| compound | symmetry | functional | bulk modulus [GPa] |
|---|---|---|---|
| ordered GeSe₀.₇₅S₀.₂₅ | No. 6 | r2SCAN+D4 | 26 |